DFT results

GeSi2N4 [Cc], -2.25% biaxial strain in the (001) plane; GFN1-xTB (tight binding); electron band mass 0.72 m₀
hafnium titanium tin oxide HfTiSn$_2$O$_8$ [I$\bar{4}$2m]; PBEsol; electron band mass 0.47 m₀
Sn5MgS6 [P4mm]; r²SCAN+rVV10; electron band mass 1.02 m₀
scandium gallium aluminum oxide Sc$_2$GaAlO$_6$ [P$\bar{6}$m2], biaxial ε$_∥$ = -2%, (0001) plane; LDA; electron band mass 0.60 m₀
sodium lithium copper selenide NaLiCu$_2$Se$_2$ [Immm]; PBEsol; electron band mass 0.37 m₀
YBi2O4Cl [P4/mmm]; revTPSS; electron band mass 0.25 m₀
NaAgBr2 [P4/mmm]; PBEsol; electron band mass 0.22 m₀
SnSiO$_4$ [R$\bar{3}$m], pressure: 2 GPa; r2SCAN; electron band mass 0.59 m₀
HgZn3S4 [P3m1]; GLLB-SC; electron band mass 0.17 m₀
ZrBa$_2$GeO$_6$ [Amm2]; optB86b-vdW; electron band mass 0.36 m₀
potassium tantalum niobium oxide K$_2$TaNbO$_6$ [Fm$\bar{3}$m]; r2SCAN; electron band mass 0.42 m₀
calcium strontium titanium oxide CaSrTi$_2$O$_6$ [Pmm2], lattice fixed to that of CaSrHf$_2$O$_6$; PBE (remark: doubtful); electron band mass 0.86 m₀
CuYF$_2$Cl$_2$ [P4mm]; PBE; electron band mass 0.43 m₀
K$_4$P$_3$Cl$_3$ [Cm]; PBE; electron band mass 1.47 m₀
MoWSSe3 [P3m1], +1.5% uniaxial strain along [0001]; LDA (remark: doubtful); electron band mass 0.58 m₀
GeZr$_2$SiO$_8$ [Cmm2]; TASK (remark: doubtful); electron band mass 2.07 m₀